{"formula": "Si(100)-(2×1) slab fully H-capped at the dimers, one H per dimer atom", "case": "etch step H2O2(g) → H2O (near the surface, with no covalent bond to it) + O (on its neighbour Si and a further Si), with the surface's Si-Si parted (the first reaction of H2O2 near the Si-Si back bond of (*Ge)(*Si)(*SiH)SiH; Ge in place of one of the site's Si neighbours), 1.18 nm² cell", "xc": "HSE06-D3(BJ)//r2SCAN+rVV10", "remark": "not checked against measurements", "E_ads before reaction (negative = bound) [eV]": -0.25, "E(product) − E(separated reactants) [eV]": -4.78}
{"formula": "OH-terminated α-quartz SiO2(0001) (9.7 geminal silanols/nm²)", "case": "etch step (*O)2SiF2 + HCl(g) → (*O)SiClF2 + *OH (HCl breaking the Si-O back bond), 1.44 nm² cell", "xc": "rev-vdW-DF2//r2SCAN+rVV10", "remark": "not checked against measurements", "E_ads before reaction (negative = bound) [eV]": -0.49, "E(product) − E(separated reactants) [eV]": 0.74, "reaction energy from the separated reactants to the product, at the best site found [eV]": 0.25}